Mn3 Na2 O7 (P$\bar{1}$) by HSE06 → calculated energy band gap 3.5 eV
Mg5 S1 Se4 (Cmc2$_{1}$), temperature: 300, mass of: Mg, mass: 70.0 by Boltzmann equation in r²SCAN, with Mg's mass set to 70 → coherence fraction κ$_{C}$/(κ$_{P}$ + κ$_{C}$) at 300 K from r2SCAN BTE calculations with one element's mass modified 2.77 %, four-phonon contribution to the total scattering rate of heat-carrying phonons at 300 K with one element's mass modified (BTE, r2SCAN) 13.1 %, mean free path Λ$_{50}$ at which the normalized cumulative κ$_{lat}$ reaches 0.5 (r²SCAN BTE, one element's mass modified, T = 300 K) 114.3 nm, κ$_{ph}$,a (300 K, r2SCAN BTE, modified mass for one atomic species) 8.09 W/(m·K), b-axis lattice thermal conductivity at 300 K (BTE, r2SCAN) with the atomic mass of one element changed 9.50 W/(m·K), r²SCAN Boltzmann transport lattice thermal conductivity κ$_{lat}$ along c at 300 K with an artificial mass for one element 10.47 W/(m·K)
CsAgCl4 (C2/c) by strained cells' levels (r²SCAN, without spin-orbit coupling) → deformation potential constant E$_{1}$ for electrons 0.6 eV
ZrNiSn half-Heusler by r²SCAN+rVV10 with independent particles and HSE06's gap, at long wavelengths → IPA birefringence Δn(0) in the static limit 0.000, index of refraction n(λ → ∞) at the independent-particle level 4.38
B1 Bi1 O3 (P2$_{1}$/c) by r2SCAN → shear modulus μ 33 GPa, elastic modulus 85 GPa
C1 Sn1 Zr3(150) surface (Cmcm) by r2SCAN → WF 3.5 eV
AgBiCr2O8 (I-4) by HSE06+D3 → calculated direct band gap 2.68 eV, theoretical density 6.20 g cm⁻³, decomposition energy (negative if stable) 56 meV atom⁻¹
Ba2 Hf1 O6 Sn1 (Fm$\bar{3}$m), temperature: 300 by Boltzmann equation in the hybrid HSE06 → κ$_{l}$,avg (HSE06, T = 300 K) 8.34 W/(m·K), phonon thermal conductivity κ$_{ph}$ in the direction where it is lowest, from the Boltzmann equation with HSE06 at 300 K 8.34 W/(m·K), κ$_{L}$,max/κ$_{L}$,min at 300 K (HSE06, BTE) 1.00, mean phonon Γ/ω (HSE06, 300 K) 1.7 %, relative coherence contribution to the lattice thermal conductivity at 300 K (BTE, HSE06) 4.67 %
eta-Zr$_{4}$Pd$_{2}$O by r2SCAN → E$_{p}$,mid/E$_{p}$,max of the three principal plasma energies 1, planar-surface α$_{s}$ 47 %, luminous transmittance in daylight (10 nm film) 33 %, Q$_{LSP}$ (−ε′/ε″) at 633 nm 0.00, R at 633 nm 50 %, absolute reflectance anisotropy between polarizations at 633 nm 0 points
erniggliite (Tl$_{2}$SnAs$_{2}$S$_{6}$) by HSE06 with spin-orbit coupling where it matters → m$_{e}$* 0.36 m0
Ti5C4N (R-3m) by r2SCAN → cell volume per atom 10 Å³ per atom
Al2 Ge2 Tb1 (P$\bar{3}$m1) by r2SCAN → minimum over directions of the phonon-limited resistivity ρ at 300 K (r2SCAN, with SOC correction if any) 12.97 μΩ·cm
chalcopyrite CdSiAs$_{2}$ (I$\bar{4}$2d) by r²SCAN+rVV10 → κ$_{lat}$ along the a axis at 300 K from the phonon Boltzmann equation in r2SCAN 7.86 W/(m·K), lattice thermal conductivity along the b axis at 300 K (BTE, r2SCAN) 7.86 W/(m·K), phonon thermal conductivity along the c axis at 300 K from r2SCAN Boltzmann transport calculations 6.92 W/(m·K), r2SCAN BTE mean free path Λ$_{50}$ at 50% thermal conductivity accumulation at 300 K 208.7 nm, κ$_{L}$ (avg., isotopically pure, 300 K, r2SCAN-BTE) 7.66 W/(m·K), four-phonon scattering fraction for heat-carrying modes at 300 K from the Boltzmann transport equation with r2SCAN 14.5 %
B1 Ca3 O3 Sb1 (P6$_{3}$/mmc) by r²SCAN+rVV10 → κ$_{lat}$ along the a axis at 300 K from the phonon Boltzmann equation in r2SCAN 2.87 W/(m·K), lattice thermal conductivity along the b axis at 300 K (BTE, r2SCAN) 2.87 W/(m·K), phonon thermal conductivity along the c axis at 300 K from r2SCAN Boltzmann transport calculations 3.66 W/(m·K), r2SCAN BTE mean free path Λ$_{50}$ at 50% thermal conductivity accumulation at 300 K 22.1 nm, κ$_{L}$ (avg., isotopically pure, 300 K, r2SCAN-BTE) 3.18 W/(m·K), four-phonon scattering fraction for heat-carrying modes at 300 K from the Boltzmann transport equation with r2SCAN 8.9 %
Mn3 Pd5 (Cmmm) by r²SCAN+DMFT at 600 K with a fixed double counting → relative change in ρ at one-tenth of the assumed scattering rate 20 %, paramagnetic PF (DMFT, 600 K) 10.1 μW/(cm K²), paramagnetic DMFT electronic thermal conductivity at 600 K 15.7 W/(m·K)
C1 Hf6 N2 (P$\bar{3}$1m) by r²SCAN, from the optical spectrum → intraband plasma energy ħω_p 2.61 eV
Fe1 Mn7 (Im$\bar{3}$m), double counting: fixed, bands: r2scan, kelvin: 600, wavelength: 5000 by r²SCAN+DMFT at 600 K with a fixed double counting, paramagnetic, from the conductivity under 0.5 eV → plasma energy from the DMFT conductivity integrated up to 0.5 eV 4.53 eV
Al1 Fe4 Si3 (R3) by r2SCAN → maximum magnetic moment on an individual atom 1.57 Bohr magnetons, magnetization 0.70 T, magnitude of the spin polarization at the Fermi level 69 %, FM stabilisation energy against the most favourable competing order 43 meV per magnetic atom
Fe1 Mn1 Ni1 O4(121) surface (Imma) by r2SCAN → specific surface energy 1.4 J m-2
C3 Nb2 Ti1 (P$\bar{3}$m1) by r2SCAN → cell volume per atom 11 Å³ per atom
Se2 Te1 Y2 (Immm) by r2SCAN → theoretical density 4.77 g cm⁻³, decomposition energy (negative if stable) 9 meV atom⁻¹, cohesive energy (E$_{coh}$) 5.14 eV/atom
rhombohedral LiNbO$_{3}$ (R3c) by r2SCAN → high-frequency relative permittivity 4.90, lowest optical phonon frequency ω$_{opt}$(Γ) 156 cm⁻¹, top of the phonon spectrum at Γ with the LO–TO correction applied 889 cm⁻¹, lowest IR-active phonon frequency 156 cm⁻¹, static birefringence 1.36 [measured: electronic permittivity 4.5 (single crystal, at 1060 nm, square of refractive index at 1.06 um)]
2H-MoSe2 (P63/mmc) by r2SCAN → r2SCAN electronic dielectric constant 12.89 [measured: electronic permittivity 17.1 (2H, in the basal plane, infrared reflectivity)]
Ba2 Ge1 P2 (P2$_{1}$/c) by r2SCAN → shear modulus μ 24 GPa, elastic modulus 61 GPa